| formula | system | theory | remark | result |
|---|---|---|---|---|
| strontium-doped HfO2, antipolar orthorhombic phase (Pbca), 3.12% of cation sites doped, 1.56% of oxygen sites vacant as compensation | Hf31SrO63 SQS supercell, one configuration, matched to the polar phase's (111) plane at +1% biaxial strain, own lowest-energy orientation | HSE06 on r²SCAN+rVV10 geometries | not checked against measurements | energy referenced to the polar Pca21 film -11.2 meV per formula unit |
| monoclinic ZrO2 | Mg_Zr, charge 0, atom: Zr with 6 O at 2.06 to 2.23 Å, 3.7 Å from the defect | DFT (r2SCAN) | - | QTAIM atomic charge of Zr in the ground state 2.63 e; Δq_Bader(Zr) relative to the pristine bulk -0.03 e |
| uncovered (0001) face of ruthenium | surface Ru atom (bonded to H and 9 Ru, and to N of the adsorbate; 0.1 Å above the adsorbate-free surface's top heavy atom) beside the adsorbed product of the step NH2* → NH* + H* (earlier: NH2 is adsorbed alone), areal coverage of 0.99 per square nanometer | r²SCAN+rVV10 | the product may have lower forms | internuclear distance of the ruthenium-hydrogen bond 1.84 Å; lower end of the Ru–Ru bond-length range 2.61 Å; longest Ru–Ru bond 2.83 Å; bond length between surface Ru and adsorbate N 2.01 Å |
| P42/nmc tetragonal HfO2, La on 6.25% of cation sites, compensating O vacancies on 1.56% of O sites | zero stress, one Hf30La2O63 special quasirandom structure (SQS) | r²SCAN+rVV10 | not checked against measurements; the tetragonal cell is distorted, and is tetragonal only on average | calculated band gap Eg (counting any defect levels) 4.68 eV |
| a-Si3N4 with 4.3 NH2/nm² and 4.3 NH/nm² | reaction [C2F3O2]* + Mo(CO)6 → [C2F3O2]Mo(CO)5* + CO at a full inhibitor layer of CF3COOH (bound by CF3COOH + NH2* → C2O2F3* + NH3; 3.4 per nm²), less one molecule per cell,, 1.16 nm² periodic slab model | rev-vdW-DF2//r²SCAN+rVV10 | not checked against measurements; its edge-sharing tetrahedra may be unusually reactive; one patch of a glass that a learned potential made; the slab has a lower form | energy of the transition state with respect to the separated reactants 0.98 eV; activation barrier from the adsorbed state 1.50 eV; ΔE, separated reactants → adsorbed products 0.50 eV; overall reaction energy, separated reactants to separated products 0.70 eV |
| ZrO2 doped with 12.5% Ta (cation-site basis) in the polar orthorhombic Pca2_1 phase, with 3.12% cation vacancies (cation-site basis) as charge compensation | σ = 0, Zr27Ta4O64 SQS (one configuration), homogeneous P reversal through Pbcm, O anions traversing the metal planes | DFT-LDA | the same calculation in r2SCAN+rVV10 missed its lab check; real films switch at far lower fields | Ec (intrinsic, max. path slope, forward) 16.2 MV/cm; Ec,int from the path's maximum slope, backward direction 16.8 MV/cm |
| splitting of chemisorbed CH3C(CH2)C(CH2)CH2 into adsorbed CH3C(CH)C(CH2)CH2 and a hydrogen adatom on Al-terminated RuAl(100) | - | rev-vdW-DF2 | - | transition-state C–H bond length for the bond being broken 1.53 Å; ν_imag of the transition state (magnitude, slab frozen) 841 cm-1; Q_ads^TS (Bader, net) -2.28 e; zero-point energy correction to the forward activation energy -0.18 eV |
| the reaction Ta(CH3)* → Ta* + CH3* on Si-terminated TaSi2(10-12) | - | optB88-vdW//rev-vdW-DF2 | this method puts whole depositions too far uphill | energy change of the surface reaction, each species adsorbed on its own 0.48 eV |
| clean (111) facet of Cu | reaction RuO4 → RuO4* (between the inhibitors) at a full inhibitor layer of 1-hexyne (bound by BuCCH → C6H9* + ½ H2; 6.1 per nm²), 1.48 nm² periodic slab model | rev-vdW-DF2//r²SCAN+rVV10 | not checked against measurements; the adsorbed precursor is ionized, so this holds only at about one per cell; the inhibitors move aside, over an unknown barrier; the top may be a constrained point on the way into the layer | activation barrier from the adsorbed state 1.45 eV |
| gaseous NiCpH | name: (cyclopentadienyl)hydridonickel | ωB97M-V//ωB97X-D3(BJ) | - | ΔE_relax (anion, neutral geometry → anion geometry) -0.18 eV |
| fcc Cu(111) / 7 atomic planes of N-terminated WC-type TaN(0001) / fcc Cu(111) junction | stack listed bottom to top, 4:3:4 surface unit cells, maximum strain 0.4%, twist between close-packed rows of successive crystals 30° then 30°, leads twinned | r²SCAN + Landauer transport | this method missed its lab check on sharp joins of pure metals; an idealized interface | Sharvin-corrected specific resistance 5.81 fΩ m²; mean electron reflection probability 86.7 %; areal Landauer conductance 0.1492 ×10¹⁵ S/m² |
| methylated a-SiO2 slab modeling SiOCH, bearing 2.8 Si-CH3 groups and 1.4 OH groups per nm² | reaction C-H* + RuO4 → C-(RuO4·H)* at a full inhibitor layer of (dimethylamino)trimethylsilane (bound by SiMe3(NMe2) + H* → SiC3H9* + C2H7N; 0.7 per nm²), 1.45 nm² supercell, gas pressure 10 Pa | transition-state theory on rev-vdW-DF2//r²SCAN+rVV10 | not checked against measurements; one patch of a glass that a learned potential made; the slab may have a lower form; with estimated vibrations | Arrhenius Ea of the reaction from the adsorbed state at 250 °C 1.19 eV; log10 of the first-order rate constant for reaction of the adsorbed species, in s⁻¹, at 250 °C 0.3; log10 of the reverse rate constant in s⁻¹ at 250 °C 1.0; log10 of the forward turnover frequency in s⁻¹ at 250 °C, neglecting the reverse reaction -7.4 |